DFT results

crystal  space group  system  method  cleaving energy [J/m2]
Ti3SnS8  P-3m1  2D sheet, 2-layer-thick film  PBE+D3(BJ)  0.47
WMoS4  Pmmn  2D sheet, 3-layer-thick film  PBE+D3(BJ)  0.56
1T-TiSSe  P3m1  sheet, 1 layer  DFT (LDA)  0.37
3R-molybdenum diselenide  -  2D sheet, 4-layer-thick film  r2SCAN+D3(BJ)  0.45